First-principles data

- decomposition CH3NH2* → CH2NH2* + H* over Ni-terminated δ-Ni2Si(100), indexed with b < a < c: harmonic transition-state theory on RPBE//rev-vdW-DF2 decadic logarithm of the forward rate coefficient in s⁻¹ at 200 °C 0.3, decadic logarithm of the forward rate coefficient in s⁻¹ at 300 °C 2.4, decadic logarithm of the forward rate coefficient in s⁻¹ at 400 °C 3.8, log10 of the reverse reaction rate per site in s⁻¹ at unit coverages and 300 °C 8.8, log10 of the reactive sticking coefficient at 300 °C -7.2
- SiF2CH3* → SiFCH3* + F* on Ru(0001): harmonic transition-state theory on rev-vdW-DF2 (remark: this method missed its lab check on barriers) decadic logarithm of the forward rate coefficient in s⁻¹ at 200 °C 2.6, decadic logarithm of the forward rate coefficient in s⁻¹ at 300 °C 4.5, decadic logarithm of the forward rate coefficient in s⁻¹ at 400 °C 5.8, log10 of the reverse reaction rate per site in s⁻¹ at unit coverages and 300 °C 9.8
- C2H6(ads) → 2 CH3(ads) on Mo(321): harmonic transition-state theory on optB88-vdW//rev-vdW-DF2 (remark: the same calculation in rev-vdW-DF2 missed its lab check on barriers) decadic logarithm of the forward rate coefficient in s⁻¹ at 200 °C -3.3, decadic logarithm of the forward rate coefficient in s⁻¹ at 300 °C -0.6, decadic logarithm of the forward rate coefficient in s⁻¹ at 400 °C 1.4, log10 of the reverse reaction rate per site in s⁻¹ at unit coverages and 300 °C -10.3, log10 of the reactive sticking coefficient at 300 °C -12.0
- the reaction CH2OH* → HCHO* + H* on Co(0001): harmonic transition-state theory on rev-vdW-DF2 (remark: this method missed its lab check on barriers) decadic logarithm of the forward rate coefficient in s⁻¹ at 200 °C 8.2, decadic logarithm of the forward rate coefficient in s⁻¹ at 300 °C 9.0, decadic logarithm of the forward rate coefficient in s⁻¹ at 400 °C 9.7, log10 of the reverse reaction rate per site in s⁻¹ at unit coverages and 300 °C 4.0
- loss of one H atom from adsorbed CH3CH2CH2C to the surface, forming CH3CH2CHC* and H*, on Al-terminated Al3Ti(110): harmonic transition-state theory on rev-vdW-DF2 (remark: this method missed its lab check on barriers) decadic logarithm of the forward rate coefficient in s⁻¹ at 200 °C 8.0, decadic logarithm of the forward rate coefficient in s⁻¹ at 300 °C 8.9, decadic logarithm of the forward rate coefficient in s⁻¹ at 400 °C 9.5, log10 of the reverse reaction rate per site in s⁻¹ at unit coverages and 300 °C 10.3
- Ir(CH2CHCH2)(CO)3* → Ir(CH2CCH2)(CO)3* + H* on Ir(111): harmonic transition-state theory on r²SCAN+rVV10//rev-vdW-DF2 (remark: the same calculation in rev-vdW-DF2 missed its lab check on barriers; a bond is so stretched that an adsorbate may be little more than its pieces; a ligand is bound by another atom than usual; the barrier may be far too high, as the path may not begin at the reactant's lowest pose; it probably has a faster way to split) decadic logarithm of the forward rate coefficient in s⁻¹ at 200 °C 10.6, decadic logarithm of the forward rate coefficient in s⁻¹ at 300 °C 11.1, decadic logarithm of the forward rate coefficient in s⁻¹ at 400 °C 11.5
- reaction COH* → OH* + C* on Sc/Si-terminated ScSi(010) (axes c < a < b): harmonic transition-state theory on r²SCAN+rVV10//rev-vdW-DF2 (remark: the same calculation in rev-vdW-DF2 missed its lab check on barriers; the program warned about an electronic state; no saddle, as the path falls straight to the products) decadic logarithm of the forward rate coefficient in s⁻¹ at 200 °C 12.4, decadic logarithm of the forward rate coefficient in s⁻¹ at 300 °C 12.4, decadic logarithm of the forward rate coefficient in s⁻¹ at 400 °C 12.5
- the reaction SiHBr3* → SiHBr2* + Br* on Si-terminated TaSi2(10-12): harmonic transition-state theory on optB88-vdW//rev-vdW-DF2 (remark: the same calculation in rev-vdW-DF2 missed its lab check on barriers; a lower path, on which other bonds change too, may exist) decadic logarithm of the forward rate coefficient in s⁻¹ at 200 °C 8.3, decadic logarithm of the forward rate coefficient in s⁻¹ at 300 °C 9.0, decadic logarithm of the forward rate coefficient in s⁻¹ at 400 °C 9.5, log10 of the reverse reaction rate per site in s⁻¹ at unit coverages and 300 °C 0.1, log10 of the reactive sticking coefficient at 300 °C -2.8
- the reaction SiHCl2* → SiCl2* + H* on Si-terminated TiSi(210) (axes b < c < a): harmonic transition-state theory on RPBE//rev-vdW-DF2 decadic logarithm of the forward rate coefficient in s⁻¹ at 200 °C 10.0, decadic logarithm of the forward rate coefficient in s⁻¹ at 300 °C 10.6, decadic logarithm of the forward rate coefficient in s⁻¹ at 400 °C 11.0, log10 of the reverse reaction rate per site in s⁻¹ at unit coverages and 300 °C 12.3
- Al(C2H5)2Cl(ads) → Al(C2H5)Cl(ads) + C2H5(ads) on Al-terminated theta-CuAl2(001): harmonic transition-state theory on optB88-vdW//rev-vdW-DF2 (remark: the same calculation in rev-vdW-DF2 missed its lab check on barriers) decadic logarithm of the forward rate coefficient in s⁻¹ at 200 °C 7.3, decadic logarithm of the forward rate coefficient in s⁻¹ at 300 °C 8.0, decadic logarithm of the forward rate coefficient in s⁻¹ at 400 °C 8.5, log10 of the reverse reaction rate per site in s⁻¹ at unit coverages and 300 °C 6.8, log10 of the reactive sticking coefficient at 300 °C 0.0
- EtCp–SiH3 bond scission in adsorbed cyclo[C(CH2CH3)(SiH3)CHCHCHCH] on Ni/Si-terminated NiSi(111) (both fragments adsorbed): harmonic transition-state theory on r²SCAN+rVV10//rev-vdW-DF2 (remark: the same calculation in rev-vdW-DF2 missed its lab check on barriers; a much lower path may exist; only an estimate, as no saddle converged) decadic logarithm of the forward rate coefficient in s⁻¹ at 200 °C -2.9, decadic logarithm of the forward rate coefficient in s⁻¹ at 300 °C 0.3, decadic logarithm of the forward rate coefficient in s⁻¹ at 400 °C 2.6, log10 of the reverse reaction rate per site in s⁻¹ at unit coverages and 300 °C -12.0, log10 of the reactive sticking coefficient at 300 °C -1.4
- Cl atom transfer from adsorbed SiClOCH(CH3)2 to the Si-terminated C54-TiSi2(111) surface, leaving SiOCH(CH3)2*: harmonic transition-state theory on r²SCAN+rVV10//rev-vdW-DF2 (remark: the same calculation in rev-vdW-DF2 missed its lab check on barriers) decadic logarithm of the forward rate coefficient in s⁻¹ at 200 °C 5.1, decadic logarithm of the forward rate coefficient in s⁻¹ at 300 °C 6.4, decadic logarithm of the forward rate coefficient in s⁻¹ at 400 °C 7.3, log10 of the reverse reaction rate per site in s⁻¹ at unit coverages and 300 °C 9.4
- Ti(HF)(NH)F2* formation from Ti(NH2)F3* on N/Ti-terminated TiN(100): harmonic transition-state theory on optB88-vdW//rev-vdW-DF2 (remark: the same calculation in rev-vdW-DF2 missed its lab check on barriers) decadic logarithm of the forward rate coefficient in s⁻¹ at 200 °C -15.0, decadic logarithm of the forward rate coefficient in s⁻¹ at 300 °C -9.7, decadic logarithm of the forward rate coefficient in s⁻¹ at 400 °C -6.1, log10(k_−1/s⁻¹), reverse step, T = 300 °C 10.7
- reaction Sc(MeCp)* → Sc* + (MeCp)* on Al/Sc-terminated Al3Sc(111): harmonic transition-state theory on RPBE//rev-vdW-DF2 (remark: a much lower path may exist; DFT didn't follow the whole path) decadic logarithm of the forward rate coefficient in s⁻¹ at 200 °C -12.6, decadic logarithm of the forward rate coefficient in s⁻¹ at 300 °C -8.2, decadic logarithm of the forward rate coefficient in s⁻¹ at 400 °C -5.1, log10 of the reverse reaction rate per site in s⁻¹ at unit coverages and 300 °C 6.7
- *SiH4 → *SiH3 + *H on Rh(111) predosed with chlorine to 4.0 atoms nm⁻², slab area 1.01 × 10⁻¹⁴ cm² per cell: harmonic transition-state theory on r²SCAN+rVV10//rev-vdW-DF2 (remark: the same calculation in rev-vdW-DF2 missed its lab check on clean surfaces' barriers; an adsorbed state may be short-lived; it may split as it lands; no saddle was found on the path; the slab's lower magnetic state isn't used; further bonds break past the saddle) decadic logarithm of the forward rate coefficient in s⁻¹ at 200 °C 12.0, decadic logarithm of the forward rate coefficient in s⁻¹ at 300 °C 12.3, decadic logarithm of the forward rate coefficient in s⁻¹ at 400 °C 12.5
- reaction Al(CH3CH(CH2)CH3)2(dmap)* → Al(CH3CH(CH2)CH3)2* + dmap* on Al/Ni-terminated NiAl(110), dmap: 1-dimethylamino-2-propoxide: harmonic transition-state theory on rev-vdW-DF2 (remark: this method missed its lab check on barriers; only an estimate, as no saddle converged) decadic logarithm of the forward rate coefficient in s⁻¹ at 200 °C 4.5, decadic logarithm of the forward rate coefficient in s⁻¹ at 300 °C 6.1, decadic logarithm of the forward rate coefficient in s⁻¹ at 400 °C 7.2, log10 of the reverse reaction rate per site in s⁻¹ at unit coverages and 300 °C 8.1, log10 of the reactive sticking coefficient at 300 °C 0.0
- dissociation of adsorbed Al(CH3CH(CH2)CH3)(CH2CHCH2) into adsorbed Al(CH2CHCH2) and adsorbed CH3CH(CH2)CH3 on Al/Co-terminated CoAl(110): harmonic transition-state theory on r²SCAN+rVV10//rev-vdW-DF2 (remark: the same calculation in rev-vdW-DF2 missed its lab check on barriers; the slab's lower magnetic state isn't used) decadic logarithm of the forward rate coefficient in s⁻¹ at 200 °C 2.3, decadic logarithm of the forward rate coefficient in s⁻¹ at 300 °C 3.9, decadic logarithm of the forward rate coefficient in s⁻¹ at 400 °C 5.1, log10 of the reverse reaction rate per site in s⁻¹ at unit coverages and 300 °C 3.5
- CH3CO* → CH2CO* + H* on W(110): harmonic transition-state theory on rev-vdW-DF2 (remark: this method missed its lab check on barriers) decadic logarithm of the forward rate coefficient in s⁻¹ at 200 °C 9.3, decadic logarithm of the forward rate coefficient in s⁻¹ at 300 °C 9.8, decadic logarithm of the forward rate coefficient in s⁻¹ at 400 °C 10.2, log10 of the reverse reaction rate per site in s⁻¹ at unit coverages and 300 °C 7.4
- reaction Rh(C2H4)(Cp)* → Rh(Cp)* + C2H4* on Al/Rh-terminated RhAl(110): harmonic transition-state theory on optB88-vdW//rev-vdW-DF2 (remark: the same calculation in rev-vdW-DF2 missed its lab check on barriers; no saddle, as the path falls straight to the products) decadic logarithm of the forward rate coefficient in s⁻¹ at 200 °C 7.3, decadic logarithm of the forward rate coefficient in s⁻¹ at 300 °C 8.4, decadic logarithm of the forward rate coefficient in s⁻¹ at 400 °C 9.1, log10 of the reverse reaction rate per site in s⁻¹ at unit coverages and 300 °C 2.8
- reaction SiH2N(CH3)2* → SiHN(CH3)2* + H* on Ru/Si-terminated CsCl-type RuSi(110): harmonic transition-state theory on r²SCAN+rVV10//rev-vdW-DF2 (remark: the same calculation in rev-vdW-DF2 missed its lab check on barriers) decadic logarithm of the forward rate coefficient in s⁻¹ at 200 °C 8.0, decadic logarithm of the forward rate coefficient in s⁻¹ at 300 °C 9.0, decadic logarithm of the forward rate coefficient in s⁻¹ at 400 °C 9.7, log10 of the reverse reaction rate per site in s⁻¹ at unit coverages and 300 °C 10.2
- CH3N(CH2)NH2* → CH3NCH2* + NH2* on the Mo/N-terminated β-Mo2N(001) surface: harmonic transition-state theory on rev-vdW-DF2 (remark: this method missed its lab check on barriers) decadic logarithm of the forward rate coefficient in s⁻¹ at 200 °C 10.9, decadic logarithm of the forward rate coefficient in s⁻¹ at 300 °C 11.4, decadic logarithm of the forward rate coefficient in s⁻¹ at 400 °C 11.7, log10 of the reverse reaction rate per site in s⁻¹ at unit coverages and 300 °C -7.4
- surface reaction CHCHCHCHCC(ads) + O(ads) → CCHCHCHCC(ads) + OH(ads) on Cu(111): harmonic transition-state theory on optB88-vdW//rev-vdW-DF2 (remark: the same calculation in rev-vdW-DF2 missed its lab check on barriers) log10 of the site-normalized forward rate constant in s⁻¹ at unit coverages, 200 °C 5.1, log10 of the site-normalized forward rate constant in s⁻¹ at unit coverages, 300 °C 6.6, log10 of the site-normalized forward rate constant in s⁻¹ at unit coverages, 400 °C 7.6, log10 of the reverse reaction rate per site in s⁻¹ at unit coverages and 300 °C 2.7
- the reaction CH3O* → HCHO* + H* on Co/Si-terminated CoSi(100): harmonic transition-state theory on rev-vdW-DF2 (remark: this method missed its lab check on barriers) decadic logarithm of the forward rate coefficient in s⁻¹ at 200 °C 6.2, decadic logarithm of the forward rate coefficient in s⁻¹ at 300 °C 7.3, decadic logarithm of the forward rate coefficient in s⁻¹ at 400 °C 8.1, log10 of the reverse reaction rate per site in s⁻¹ at unit coverages and 300 °C 10.9
- the reaction SiFI2* → SiFI* + I* on Si-terminated NiSi2(111): harmonic transition-state theory on r²SCAN+rVV10//rev-vdW-DF2 (remark: the same calculation in rev-vdW-DF2 missed its lab check on barriers) decadic logarithm of the forward rate coefficient in s⁻¹ at 200 °C 5.0, decadic logarithm of the forward rate coefficient in s⁻¹ at 300 °C 6.4, decadic logarithm of the forward rate coefficient in s⁻¹ at 400 °C 7.3, log10 of the reverse reaction rate per site in s⁻¹ at unit coverages and 300 °C 6.1
- the reaction AlH2(N(CH3)2)* → AlH2* + N(CH3)2* on Al/Ir-terminated IrAl(110): harmonic transition-state theory on rev-vdW-DF2 (remark: this method missed its lab check on barriers; a bond is so stretched that an adsorbate may be little more than its pieces) decadic logarithm of the forward rate coefficient in s⁻¹ at 200 °C 1.1, decadic logarithm of the forward rate coefficient in s⁻¹ at 300 °C 2.9, decadic logarithm of the forward rate coefficient in s⁻¹ at 400 °C 4.1, log10 of the reverse reaction rate per site in s⁻¹ at unit coverages and 300 °C 10.0
- loss of one H atom from adsorbed (CH3)3CN to the surface, forming CH3C(CH2)(CH3)N* and H*, on Si-terminated Mo3Si(110): harmonic transition-state theory on r²SCAN+rVV10//rev-vdW-DF2 (remark: the same calculation in rev-vdW-DF2 missed its lab check on barriers) decadic logarithm of the forward rate coefficient in s⁻¹ at 200 °C -1.0, decadic logarithm of the forward rate coefficient in s⁻¹ at 300 °C 1.4, decadic logarithm of the forward rate coefficient in s⁻¹ at 400 °C 3.0, log10 of the reverse reaction rate per site in s⁻¹ at unit coverages and 300 °C 3.4
- reaction CH2CN* → CH2* + CN* on Si-terminated IrSi(011) (axes b < a < c): harmonic transition-state theory on optB88-vdW//rev-vdW-DF2 (remark: the same calculation in rev-vdW-DF2 missed its lab check on barriers; the barrier may be far too high, as the path may not begin at the reactant's lowest pose) decadic logarithm of the forward rate coefficient in s⁻¹ at 200 °C -2.7, decadic logarithm of the forward rate coefficient in s⁻¹ at 300 °C 0.0, decadic logarithm of the forward rate coefficient in s⁻¹ at 400 °C 1.8, log10 of the reverse reaction rate per site in s⁻¹ at unit coverages and 300 °C 5.1
- reaction Al(dmap)(CH3)* → Al(dmap)* + CH3* on Ni(111), dmap: 1-dimethylamino-2-propoxide: harmonic transition-state theory on r²SCAN+rVV10//rev-vdW-DF2 (remark: the same calculation in rev-vdW-DF2 missed its lab check on barriers) decadic logarithm of the forward rate coefficient in s⁻¹ at 200 °C 8.2, decadic logarithm of the forward rate coefficient in s⁻¹ at 300 °C 9.0, decadic logarithm of the forward rate coefficient in s⁻¹ at 400 °C 9.5, log10 of the reverse reaction rate per site in s⁻¹ at unit coverages and 300 °C 7.1
- reaction SiH4* → SiH3* + H* on Si-terminated CoSi2(111) precovered with 3.6 CO per nm², slab area 1.12 × 10⁻¹⁴ cm² per cell: harmonic transition-state theory on RPBE//rev-vdW-DF2 (remark: the reactant is unbound in this method, so this means little) decadic logarithm of the forward rate coefficient in s⁻¹ at 200 °C 3.8, decadic logarithm of the forward rate coefficient in s⁻¹ at 300 °C 5.2, decadic logarithm of the forward rate coefficient in s⁻¹ at 400 °C 6.2
- reaction of adsorbed AlF with adsorbed H to form adsorbed Al and adsorbed HF on Al-terminated RuAl(100): harmonic transition-state theory on RPBE//rev-vdW-DF2 (remark: a lower path, on which other bonds change too, may exist; a lower minimum lies just before the saddle) log10 of the site-normalized forward rate constant in s⁻¹ at unit coverages, 200 °C -9.6, log10 of the site-normalized forward rate constant in s⁻¹ at unit coverages, 300 °C -5.6, log10 of the site-normalized forward rate constant in s⁻¹ at unit coverages, 400 °C -2.7